With PBEsol, we obtain for the (010) face of NiCoGeSi (Pmc2₁) (5.8 Å film) a surface energy σ of 2.29 J m-2. With PBE, we obtain for the (111) surface of fluorite-type CoSi2 (Fm-3m) (9.3 Å film) a surface energy σ of 1.50 J m-2. With PBE, we obtain for Te₅S₃ (Pm3̄m) (remark: doubtful: the cell and its end members may not have kept one structure) a mixing energy relative to Te and S in the Pm3̄m structure of 9.556 meV atom⁻¹. Calculations on Zr₃HfCN₃ (Amm2) with r2SCAN yield a D(E) averaged from about 0.4 eV below to about 0.4 eV above E_F of 0.264 states/eV per atom. With r²SCAN+rVV10, we obtain for TiNbCaSrO₆ (Pmmm) (remark: doubtful: it includes the strain energy of another functional's geometry) an E_f of -3.34 eV/atom. With PBEsol, we obtain for the (112̄0) face of HgMgSeTe (P3m1) (4.4 Å film) a surface energy σ of 0.21 J m-2. With PBE, we obtain for the (010) face of B₂NAs (Cm) (5.6 Å film) a conduction band minimum below the vacuum level of 4.25 eV. Calculations on a 2D form of MoW₂S₄Se₂ with HSE06@PBE (remark: doubtful) yield a conduction band minimum below the vacuum level of 3.55 eV. Calculations on Ge₃Sn₂SiN₈ (Pm) with PBEsol yield a mass density of 5.290 g/cm³, an average distance from each atom to its closest neighbor of 1.836 Å, a lattice constant a of 8.175 Å, a unit-cell parameter b of 3.156 Å, a unit cell dimension c of 8.254 Å and an angle between the a and c axes of the conventional cell of 118.6 °. With r2SCAN, we obtain for a neutral Ti vacancy in ZrTiNbN3 (Imm2) (30-atom cell) a mean outward relaxation of the nearest neighbours around the defect of 0.123 Å and a maximum host-atom displacement Δr_max of 0.173 Å. With PBE, we obtain for HfTiO4 (Pc) a theoretical band gap of 2.83 eV. In experiments on HfTiO4 (orthorhombic, Pbcn), the optical gap is 3.42 eV (film, annealed, indirect allowed transition, XPS Hf:Ti 0.38:0.62, optical absorption). Calculations on a neutral Pb vacancy (next to 4 Ge) in Pb3Ge2Si (P3m1) (24-atom cell, from the pure elements) with r2SCAN (remark: doubtful: it includes the strain energy of another functional's geometry) yield an E_f of 1.11 eV.